DFT results

r2SCAN+rVV10 run on bare Cu(111), reaction RuO4 → RuO4* (between the inhibitors) at a full inhibitor layer of 1-hexyne (bound by BuCCH → C6H9* + ½ H2; 6.1 per nm²), 1.48 nm² cell (remark: not checked against measurements; the inhibitors move aside, over an unknown barrier; the top may be a constrained point on the way into the layer) finished: apparent activation energy relative to the separated reactants = -0.05 eV
r2SCAN+rVV10 run on a-Al2O3 (7.2 OH/nm²), reaction O-[C2H6ClSi]* + MoO2Cl2 → O-MoOCl2(O[C2H6ClSi])* at a full inhibitor layer of dichlorodimethylsilane (bound by SiMe2Cl2 + H* → SiC2H6Cl* + HCl; 3.6 per nm²), less one molecule per cell,, 1.11 nm² of surface per supercell (remark: not checked against measurements; one patch of a glass that a learned potential made; the slab has a lower form) finished: apparent activation energy relative to the separated reactants = 0.17 eV, activation barrier from the adsorbed state = 0.82 eV, reaction energy from the separated reactants to the adsorbed products = -1.12 eV
rev-vdW-DF2//r2SCAN+rVV10 run on a-SiO2 (4.1 OH/nm²), reaction O-H* + Ru(EtCp)2 → O-Ru(EtCp)* + EtCpH (Ru(EtCp)2 = bis(ethylcyclopentadienyl)ruthenium) at a full inhibitor layer of acetylacetone (enol) (bound by Hacac → C5H7O2* + H*; 0.7 per nm²), 1.45 nm² of surface per supercell (remark: not checked against measurements; one patch of a glass that a learned potential made; the slab has a lower form) finished: apparent activation energy relative to the separated reactants = 0.95 eV, activation barrier from the adsorbed state = 1.93 eV, reaction energy from the separated reactants to the adsorbed products = -0.24 eV, reaction energy from the separated reactants to the separated products = 1.87 eV
rev-vdW-DF2 on r2SCAN+rVV10 geometries run on Zn2SiO4 in the amorphous state, reaction Si-O + H2O → Si-OH + H-O of one molecule with one Si-O bond, at a representative 1.66 Å Si–O bond, with the attacked Si coordinated by 4 O, and the leaving O by 2 Si and 1 Zn at 120° and 121° to that bond (remark: barely checked against measurements; a learned potential made the glass; other bonds change too; probably about 0.2 eV too low, to judge by coupled cluster on molecules; the search is unsure in glasses with a metal; the highest of 2 saddles; includes a lasting rearrangement of the glass) finished: relative TS energy ΔETS (w.r.t. the gas-phase reactant and guest-free glass) = 1.61 eV
r2SCAN+rVV10 run on a-HfO2 (6.7 OH/nm²), reaction [C2H3O2]* + Hf(MeCp)2Me2 → Me* + [C2H3O2]Hf(MeCp)2Me* (Hf(MeCp)2Me2 = dimethylbis(methylcyclopentadienyl)hafnium) at a full inhibitor layer of acetic acid (bound by AcOH + OH* → C2H3O2* + H2O; 6.7 per nm²), 1.19 nm² of surface per supercell (remark: not checked against measurements; from a constrained structure, not a true saddle; one patch of a glass that a learned potential made) finished: apparent activation energy relative to the separated reactants = 1.22 eV, activation barrier from the adsorbed state = 2.06 eV
rev-vdW-DF2 on r2SCAN+rVV10 geometries run on MgSiO3 in the amorphous state, reaction Si-O + HF → Si-F + H-O of one molecule with one Si-O bond, at a representative 1.62 Å Si–O bond, with the attacked Si coordinated by 4 O, and the leaving O by 1 Si and 2 Mg at 98° and 130° to that bond (remark: barely checked against measurements; a learned potential made the glass; other bonds change too; probably about 0.2 eV too low, to judge by coupled cluster on molecules; the search is unsure in glasses with a metal; the highest of 2 saddles) finished: relative TS energy ΔETS (w.r.t. the gas-phase reactant and guest-free glass) = 1.47 eV
optB88-vdW//r2SCAN+rVV10 run on clean (110) surface of tungsten, reaction TaCl5 → TaCl4* + Cl* at a full inhibitor layer of aniline (bound by aniline → C6H6N* + ½ H2; 2.0 per nm²), 1.48 nm² of surface per supercell (remark: not checked against measurements; the inhibitors move aside, over an unknown barrier) finished: apparent activation energy relative to the separated reactants = -2.26 eV, activation barrier from the adsorbed state = 0.23 eV, reaction energy from the separated reactants to the adsorbed products = -3.37 eV
rev-vdW-DF2//r2SCAN+rVV10 run on clean (111) surface of platinum, reaction MoCl5 → MoCl4* + Cl* at a full inhibitor layer of aniline (bound by aniline → aniline*; 1.8 per nm²), less one molecule per cell,, 1.67 nm² of surface per supercell (remark: not checked against measurements) finished: apparent activation energy relative to the separated reactants = -2.88 eV, activation barrier from the adsorbed state = 0.08 eV, ΔETS, inhibited minus uninhibited surface, each at its best site = -0.52 eV
HSE06-D3(BJ)//r2SCAN+rVV10 run on GaN(0001)-(2×2):H with N adatoms, reaction CH3(g) + H* → CH4(g) (abstraction by a radical) at a surface N adatom, slab model with a 1.05 nm² lateral cell (remark: r2SCAN+rVV10 missed its lab check on barriers; a higher saddle may lie on the way; the barrier may be largely the molecule's release from another site) finished: TS energy vs. separated reactants = 0.38 eV, backward barrier from the adsorbed products = 0.28 eV
rev-vdW-DF2 on r2SCAN+rVV10 geometries run on amorphous SiCN:H dielectric whose H atomic fraction is 21% (represented by Si46N32C26H28), reaction Si-H + HF → Si-F + H2 of one molecule with one Si-H bond, averaged over 3 representative bonds (remark: barely checked against measurements; the glass is a bond-switching model; this glass's gap and easiest reactions may be those of defects; probably about 0.2 eV too low, to judge by coupled cluster on molecules) finished: relative TS energy ΔETS (w.r.t. the gas-phase reactant and guest-free glass) = 1.00 eV, E_act with respect to the molecule's most favorable state next to the bond = 1.66 eV
HSE06-D3(BJ)//r2SCAN+rVV10 run on amorphous Si3N4 with 4.3 NH2 and 4.3 NH per nm², reaction [C5H7O2]* + MoOF4 → F* + [C5H7O2]MoOF3 at a full inhibitor layer of acetylacetone (enol) (bound by Hacac + NH2* → C5H7O2* + NH3; 3.4 per nm²), 1.16 nm² cell (remark: not checked against measurements; its edge-sharing tetrahedra may be unusually reactive; one patch of a glass that a learned potential made; the slab has a lower form) finished: apparent activation energy relative to the separated reactants = 2.21 eV, activation barrier from the adsorbed state = 3.44 eV, reaction energy from the separated reactants to the adsorbed products = -0.65 eV, reaction energy from the separated reactants to the separated products = -0.66 eV
optB88-vdW//r2SCAN+rVV10 run on clean TiN(100) surface, reaction [C4H9O3P]H* + MoO2Cl2 → [C4H9O3P]MoOCl2(OH)* at a full inhibitor layer of butylphosphonic acid (bound by BuPO3H2 → PC4H10O3* + ½ H2; 5.6 per nm²), 1.78 nm² of surface per supercell (remark: not checked against measurements; a higher saddle may lie on the way) finished: apparent activation energy relative to the separated reactants = 2.09 eV, activation barrier from the adsorbed state = 2.66 eV